Computed values

Task: estimate the DFT (PBEsol) result for Y4Si3GeO14 [Pm].
Answer: aggregate shear-wave velocity V_S 3.667 km s⁻¹ and θ_D^el 517.3 K

Q: What does MACE-MPA-0 (machine-learned potential) give for Fe6Ga3Al2V [Immm]?
A: The aggregate shear-wave velocity V_S is 3.221 km s⁻¹ and the θ_D^el is 466.2 K.

Q: What does hybrid DFT (HSE06) give for Fr3CsBr4Cl4 [Amm2]?
A: The aggregate shear-wave velocity V_S is 0.858 km s⁻¹ and the θ_D^el is 80.08 K.

Task: estimate the DFT (PBEsol) result for ScIn2N3 [Imm2].
Answer: aggregate shear-wave velocity V_S 2.800 km s⁻¹ and θ_D^el 380.4 K